Computed values

a free-standing (100) film of 8 cation layers cut from tetragonal (P42/nmc) ZrO2, indexed on a 3.6 × 3.6 × 5.2 Å cell, with 3 × (O added as a peroxide) on each face per 37 Å² cell
functional: r2SCAN+rVV10
remark: not checked against measurements; it may have no barrier to the lower form; only metastable
mean bond length in cation layer 1 (counted from the face with the higher vacuum level): 2.128 Å
mean bond length in cation layer 2 (counted from the face with the higher vacuum level): 2.176 Å
mean bond length in cation layer 3 (counted from the face with the higher vacuum level): 2.165 Å
mean bond length in cation layer 4 (counted from the face with the higher vacuum level): 2.172 Å
mean bond length in cation layer 5 (counted from the face with the higher vacuum level): 2.162 Å
mean bond length in cation layer 6 (counted from the face with the higher vacuum level): 2.192 Å